Calculated properties

[r²SCAN+U] VO2(M1): mean Bader charge (V) = 2.24 e, mean Bader charge (O) = -1.12 e
[r2SCAN] Si23 Sr1 (space group #223): mean Bader charge (Sr) = 1.40 e, mean Bader charge (Si) = -0.06 e
[r2SCAN] MgPt3Zn2 (space group P4/mmm): mean Bader charge (Mg) = 1.62 e, mean Bader charge (Pt) = -0.99 e, mean Bader charge (Zn) = 0.67 e
[r²SCAN+rVV10] Al1 Cl3 O2 S1 (space group #2): mean Bader charge (Al) = 2.53 e, mean Bader charge (S) = 2.29 e, mean Bader charge (Cl) = -0.63 e, mean Bader charge (O) = -1.47 e
[r2SCAN] In2 Mg7 Pd2 (space group #71): mean Bader charge (Mg) = 1.40 e, mean Bader charge (Pd) = -3.34 e, mean Bader charge (In) = -1.57 e
[r2SCAN] Au1 Ir5 Sc6 (space group #65): mean Bader charge (Sc) = 1.64 e, mean Bader charge (Ir) = -1.70 e, mean Bader charge (Au) = -1.35 e
[r²SCAN+rVV10] RbAl2Br8 (space group C2/m): mean Bader charge (Rb) = 0.88 e, mean Bader charge (Al) = 2.36 e, mean Bader charge (Br) = -0.70 e
[r²SCAN+rVV10] Ca1 Cl6 Mg1 Pb1 (space group #163): mean Bader charge (Ca) = 1.60 e, mean Bader charge (Pb) = 1.39 e, mean Bader charge (Mg) = 1.74 e, mean Bader charge (Cl) = -0.79 e
[r2SCAN] Fe3 Ni1 (space group #71): mean Bader charge (Fe) = 0.14 e, mean Bader charge (Ni) = -0.41 e
[r2SCAN] Fe4 Ge7 Hf4 (space group #139): mean Bader charge (Hf) = 1.41 e, mean Bader charge (Fe) = 0.05 e, mean Bader charge (Ge) = -0.83 e
[r2SCAN] Y2Au6In (space group P-3m1): mean Bader charge (Y) = 1.89 e, mean Bader charge (Au) = -0.74 e, mean Bader charge (In) = 0.68 e
[r2SCAN] At1 O12 Y6 (space group #148): mean Bader charge (Y) = 2.24 e, mean Bader charge (At) = 2.97 e, mean Bader charge (O) = -1.37 e
[r2SCAN] ordered V2Ga2.5Al0.5 (space group #83): mean Bader charge (V) = 0.63 e, mean Bader charge (Ga) = -0.66 e, mean Bader charge (Al) = 0.77 e
[r2SCAN] Fe1 Ga1 Pd1 Ti1 (space group #216): mean Bader charge (Ti) = 1.39 e, mean Bader charge (Fe) = -0.30 e, mean Bader charge (Pd) = -1.11 e, mean Bader charge (Ga) = 0.03 e
[r2SCAN] Ca2 Ga1 Pd2 Zn1 (space group #72): mean Bader charge (Ca) = 1.37 e, mean Bader charge (Pd) = -1.50 e, mean Bader charge (Zn) = 0.09 e, mean Bader charge (Ga) = 0.18 e
[r²SCAN+rVV10] C12H24INaO6 (space group #148): mean Bader charge (Na) = 0.90 e, mean Bader charge (H) = 0.04 e, mean Bader charge (C) = 0.47 e, mean Bader charge (O) = -1.13 e, mean Bader charge (I) = -0.78 e
[r2SCAN] Ca1 Ir1 Pd1 (space group #74): mean Bader charge (Ca) = 1.38 e, mean Bader charge (Ir) = -0.82 e, mean Bader charge (Pd) = -0.56 e
[r2SCAN] In1 Nb2 Ti4 (space group #12): mean Bader charge (Ti) = 0.61 e, mean Bader charge (Nb) = -0.62 e, mean Bader charge (In) = -1.21 e
[r2SCAN] ordered Ba0.5Ca1.5Au (space group #12): mean Bader charge (Ba) = 1.13 e, mean Bader charge (Ca) = 1.12 e, mean Bader charge (Au) = -2.24 e
[r2SCAN] Ir1 Ta1 Ti1 W1 (space group #216): mean Bader charge (Ti) = 1.44 e, mean Bader charge (Ta) = 1.14 e, mean Bader charge (W) = -0.65 e, mean Bader charge (Ir) = -1.93 e
[r²SCAN+rVV10] WOBr4 (space group I4): mean Bader charge (W) = 2.43 e, mean Bader charge (O) = -1.01 e, mean Bader charge (Br) = -0.35 e
[r²SCAN+U] scheelite-type TbCrO4: mean Bader charge (Tb) = 2.28 e, mean Bader charge (Cr) = 2.15 e, mean Bader charge (O) = -1.11 e
[r²SCAN+rVV10] Fr5PaO5 (space group C2/m): mean Bader charge (Fr) = 0.79 e, mean Bader charge (Pa) = 2.81 e, mean Bader charge (O) = -1.36 e
[r2SCAN] O21 P6 Sc1 Ta2 (space group #14): mean Bader charge (Sc) = 2.25 e, mean Bader charge (Ta) = 2.99 e, mean Bader charge (P) = 3.92 e, mean Bader charge (O) = -1.51 e